formula; space group; system; method; remark; result
orthorhombic Ag12Sn3Sb; #25; neutral missing Ag atom (v_Ag) (site 5 of 8), 32-atom supercell; PBEsol; -; electronic density of states near the Fermi level (within about 0.4 eV) 0.282 states/eV per atom
MoSiC2; P3m1; neutral C interstitial, 32-atom cell; r2SCAN; -; electronic density of states near the Fermi level (within about 0.4 eV) 0.320 states/eV per atom
hexagonal NaCuAs; #194; Ti at the Na position (Ti_Na), sublattice concentration 1/8; PBE; doubtful; electronic density of states near the Fermi level (within about 0.4 eV) 0.467 states/eV per atom
NbSSe; Pm; -; GFN1-xTB (tight binding); -; electronic density of states near the Fermi level (within about 0.4 eV) 0.983 states/eV per atom
cubic Pb3SiGe4; #215; -; PBE; -; "electronic density of states near the Fermi level (within about 0.4 eV) 0.180 states/eV per atom; Γ-point frequency of the computational cell's topmost phonon branch 308.0 1/cm; mixing enthalpy with respect to F-43m SiGe and F-43m PbGe 47.68 meV per atom"
monoclinic Fe2CoPt2MnNi2; #12; -; PBE; -; "electronic density of states near the Fermi level (within about 0.4 eV) 0.853 states/eV per atom; degree of spin polarisation around EF -35.99 %; largest single-site spin moment (m_max) 3.168 Bohr magnetons; mixing enthalpy with respect to C2/m Fe2CoPt2Ni3 and C2/m Fe2CoPt2Mn3 -54.66 meV per atom"
trigonal TiOsP; #157; neutral missing Os atom (v_Os), 27-atom supercell; PBE; -; electronic density of states near the Fermi level (within about 0.4 eV) 0.609 states/eV per atom
BiRuO3; R3c; -; PBEsol; -; electronic density of states near the Fermi level (within about 0.4 eV) 0.579 states/eV per atom